At the r²SCAN level, a Zn atom (bonded to 4 O; 2.92 Å from the defect) at an O vacancy (charge +2; the missing O was bonded to 1 In and 3 Zn; nearest metals Zn at 1.9 Å, Zn at 2.1 Å, In at 2.6 Å, Zn at 2.9 Å and Ga at 3.3 Å) in non-crystalline InGaZnO4 formed by cooling at 270 kelvin per picosecond (remark: not checked against measurements; a learned potential made the glass; includes a lasting rearrangement of the glass; without the cell's charged background, about 0.2 eV higher per unit of positive charge; with the core hole its sign may differ) shows a Zn 1s XPS binding energy shift (initial-state approximation) referenced to the mean of all Zn sites in the defect-free film of 0.38 eV and a ΔEB(Zn 1s, initial state) with respect to the same site in the defect-free cell of 0.04 eV.